compound; space group; system; observed; functional; calculated band gap E_g [eV]
CaPt4Ge2; P4_2/mnm, #136; -; -; HSE06 hybrid DFT; 0.0
Ag5F4Br; I4/m; (100) surface, 11.7 Å film; -; r2SCAN meta-GGA; 0.7
rocksalt YSb; Fm-3m, #225; (001) face, 12.2 Å thick film; -; r2SCAN meta-GGA; 0.0
Ga3Al2Sb5; C2, #5; (100) face, 19.4 Å thick film; Al0.4Ga0.6Sb (alloy, F-43m): band gap = 1.16 eV (300 K, cast ingot, p-type 8.6e17 to 2.8e18 cm-3, optical); HSE06 hybrid DFT; 1.1
Ga2Al2N3P; R3m, #160; (11-20) face, 6.5 Å thick film; -; HSE06 hybrid DFT; 2.0
CaGe2P2; C2/m, #12; -; -; HSE06 hybrid DFT; 0.0
SnSb2TeSe3; P1, #1; -; -; DFT-LDA; 0.1
VW3CN3; P3m1, #156; -; -; HSE06 hybrid DFT; 0.0
NaLi3C2O6; P-3m1, #164; -; -; r2SCAN meta-GGA; 4.0
AuAgIn2Te4; Fmm2; -; -; HSE06 hybrid DFT; 0.3
Sr2ZnAsSb; Cmc21; -; -; r2SCAN0; 1.6
Ru2CoAl3; P4/mmm; (101) surface, 8.4 Å film; -; HISS; 0.0